Simulation summary

With WC, we obtain for NiPtMn2 (space group I4/mmm) (remark: not the ground state; doubtful: it includes the strain energy of another functional's geometry) an energy of mixing from NiMn and PtMn in the P4/mmm structure of 11.82 meV/atom.